Au2NiSn in F-43m | PW91 | mean density of states in a window of roughly ±0.2 eV centred on E_F 0.534 states/eV per atom | mean Fermi velocity ⟨v_F⟩ 6.490 10⁵ m/s